{"compound": "hexagonal Laves phase Os₂Zr(101̄0) surface", "method": "DFT-r2SCAN", "work function [eV]": 3.94}
{"compound": "Ni₇Fe(110) surface", "space_group": "Fm3̄m, no. 225", "method": "DFT-r2SCAN", "surface energy [J/m²]": 2.56}
{"compound": "AlPt₂Ca₂", "space_group": "Fdd2, no. 43", "method": "DFT-r2SCAN", "calculated energy band gap [eV]": 0.00}
{"compound": "Zn₃SeS₂", "space_group": "Cc, no. 9", "method": "DFT-r2SCAN", "atomic volume [A^3/atom]": 20.6}
{"compound": "barium orthotitanate (Ba₂TiO₄)", "space_group": "P2₁/c, no. 14", "system": "(102)-oriented surface", "method": "r²SCAN+rVV10", "surface energy [J/m²]": 0.87}
{"compound": "Mn₂CoNi₂Li₅O₁₀", "space_group": "P1, no. 1", "method": "r²SCAN+U+rVV10", "total magnetic moment per atom [μB/atom]": 0.00}
{"compound": "pyrite-type magnesium peroxide", "system": "point defect P_O", "method": "the study of a defect (r²SCAN, against HSE06's band edges, with one trapped carrier's self-interaction removed)", "mid-gap defect formation energy in the most favourable chemical-potential limit [eV]": 5.63}
{"compound": "AgAsTeO₆", "space_group": "P3̄1c, no. 163", "method": "DFT-r2SCAN", "elongation of the equilibrium crystal shape": 1, "flatness of the Wulff construction": 1.948, "dominant facet family's share of the equilibrium crystal shape (ECS) area [%]": 47, "area-averaged γ of the equilibrium crystal shape (ECS) [J/m²]": 0.64, "formation energy E_f of 5 nm NPs [eV/atom]": -0.918, "sphericity of the equilibrium crystal shape": 0.88}